First-principles data

At the optB88-vdW level, Ba$_{4}$P$_{2}$O (#64) ((001) biaxial strain, ε = -1%) shows an E$_{strain}$ of 1.153 meV atom⁻¹ and an average of the two in-plane principal stresses (tension taken as positive) of -0.592 GPa. At the HSE06 level, Zn$_{3}$Al (#12) ((010) biaxial strain, ε = -2%) (remark: doubtful: the k-mesh, or the interpolation on it, may be too coarse) shows an E$_{strain}$ of 3.131 meV atom⁻¹ and an average of the two in-plane principal stresses (tension taken as positive) of -1.119 GPa. At the SevenNet-l3i5 (machine-learned potential) level, Ca2ZnNi2 (Immm) (-0.8% biaxial strain in the (100) plane) shows an E$_{strain}$ of 0.650 meV atom⁻¹ and an average of the two in-plane principal stresses (tension taken as positive) of -0.695 GPa. According to LDA, dimagnesium silicate (#227) (uniaxially strained by +3% along [111]) has an E$_{strain}$ of 7.943 meV atom⁻¹ and a σ$_{uniaxial}$ (tensile > 0) of 9.756 GPa. At the SevenNet-0 (machine-learned potential) level, A15-type V$_{3}$Ge (uniaxially strained by +1.2% along [110]) shows an E$_{strain}$ of 0.826 meV atom⁻¹ and a σ$_{uniaxial}$ (tensile > 0) of 1.642 GPa. At the LDA level, ordered Sn$_{0.1}$Ge$_{0.3}$Si$_{0.6}$ (#119) (uniaxially strained by -3% along [110]) shows an E$_{strain}$ of 6.636 meV atom⁻¹ and a σ$_{uniaxial}$ (tensile > 0) of -3.225 GPa. According to r2SCAN, RbKCaH$_{4}$ (#107) ([001]–[100] shear strain: +3.6%) has an E$_{strain}$ of 0.965 meV atom⁻¹ and a stress in shear of 0.421 GPa. According to PBEsol, thortveitite (scandium pyrosilicate) ((100) biaxial strain, ε = -3%) has an E$_{strain}$ of 15.64 meV atom⁻¹ and an average of the two in-plane principal stresses (tension taken as positive) of -7.338 GPa. According to PET-MAD-S 1.6 (machine-learned potential), InAlSb2 (P3m1) (+1.5% biaxial strain in the (11-20) plane) has an E$_{strain}$ of 3.909 meV atom⁻¹ and an average of the two in-plane principal stresses (tension taken as positive) of 1.302 GPa. At the Stillinger-Weber (force field) level, Cd$_{4}$HgS$_{4}$Te (#44) ((001) biaxial strain, ε = -1%) shows an E$_{strain}$ of 1.573 meV atom⁻¹ and an average of the two in-plane principal stresses (tension taken as positive) of -0.963 GPa. At the MACE-MPA-0 (machine-learned potential) level, Sr₂OIBr (Ima2, #46) (+1.5% biaxial strain in (100), no Poisson relaxation) shows an E$_{strain}$ of 2.425 meV atom⁻¹ and an average of the two in-plane principal stresses (tension taken as positive) of 0.786 GPa. According to LDA, gallium monosulfide (#160) ((0001) biaxial strain, ε = +1.5%) has an E$_{strain}$ of 3.808 meV atom⁻¹ and an average of the two in-plane principal stresses (tension taken as positive) of 2.079 GPa. According to r2SCAN, SnGe$_{5}$S$_{2}$Te$_{4}$ (#8) (uniaxially strained by -2% along [100]) (remark: doubtful: the cells may differ in a second way, such as a distortion that only some of them made, so their differences needn't come from the stated change) has an E$_{strain}$ of -2.015 meV atom⁻¹ and a σ$_{uniaxial}$ (tensile > 0) of 1.787 GPa. According to GFN1-xTB (tight binding), wurtzite gallium mononitride (uniaxially strained by +2.4% along [1$\bar{1}$00]) has an E$_{strain}$ of 3.353 meV atom⁻¹ and a σ$_{uniaxial}$ (tensile > 0) of 3.454 GPa. According to LDA, CdI2-type vanadium(IV) telluride ((0001) biaxial strain, ε = -3%) (remark: doubtful) has an E$_{strain}$ of 14.26 meV atom⁻¹ and an average of the two in-plane principal stresses (tension taken as positive) of -3.119 GPa. At the Stillinger-Weber (force field) level, wurtzite CdTe (P63mc) (+1% biaxial strain in the (11-20) plane) shows an E$_{strain}$ of 1.161 meV atom⁻¹ and an average of the two in-plane principal stresses (tension taken as positive) of 0.537 GPa.